First-principles data

Task: estimate the r2SCAN+rVV10 shifted to the HSE06 gap result for GdBr2Cl in C2/m, #12.
Answer: optical absorption edge at 1 μm⁻¹ (direct transitions only) 5.17 eV, calculated energy difference ΔE (absorption onset minus band gap) 0.16 eV, optical absorption edge at 10 μm⁻¹ (direct transitions only) 5.84 eV, direct contribution to the absorption coefficient at 589 nm 0.00 per μm and ideal solar cell efficiency for a 0.5 μm thick absorber with direct absorption only 0.0 %

Task: estimate the r2SCAN+rVV10 result for ZnPSeS2 in C2/m, #12.
Answer: occupied S 3p band centre relative to the VBM -2.99 eV

Q: What does r2SCAN give for InZnAu4Y2 in P4/mmm, #123?
A: The N(EF) is 0.45 per eV per atom.

Task: estimate the r2SCAN result for Ga7NiLa2 in P-4m2, #115.
Answer: resistivity × MFP, worst axis 41.0 ×10⁻¹⁶ Ω m²

Task: estimate the r2SCAN result for Ga3Rh2Ni in P4/mmm, #123.
Answer: formation enthalpy -0.59 eV/atom

Task: estimate the r2SCAN result for PuCe2Ca3P6 in C2/m, #12.
Answer: calculated min. direct gap 0.49 eV

Q: What does r2SCAN give for Ga2CuPdSr in P4/nmm, #129?
A: The small-sphere absorption in water over the 400–700 nm range is 29 μm²/μm³ and the small-sphere absorption in water over the 700–1350 nm range is 3.8 μm²/μm³.

Q: What does r2SCAN+rVV10 give for YCaKBr6 in P-31c, #163?
A: The hole effective mass in the ab plane is 15 m₀ and the hole eff. mass (c direction) is 1.3 m₀.

Q: What does r2SCAN give for Ru3PrB2 in P6/mmm, #191?
A: The Ru–B nearest-neighbor distance is 2.21 Å and the Pr–Pr nearest-neighbor distance is 3.03 Å.

Task: estimate the r2SCAN+U result for V2HfO6 in C2/m, #12.
Answer: electron effective mass 4.00 m₀

Task: estimate the r2SCAN+rVV10 result for InKFr2Sb2 in Ibam, #72.
Answer: per-atom electron population of the occupied K(3p) states 6.0, occupied K 3p band centre relative to the VBM -14.66 eV, per-atom electron population of the occupied In(5s) states 1.2, occupied In 5s band centre relative to the VBM -5.18 eV, per-atom electron population of the occupied In(5p) states 1.9 and per-atom electron population of the occupied Sb(5s) states 1.7

Q: What does r2SCAN give for Mo3W2V in Cmmm, #65?
A: The colour parameter L* is 80, the a* (CIELAB colour) is 2, the b* is -1 and the CIELAB chroma C* is 2.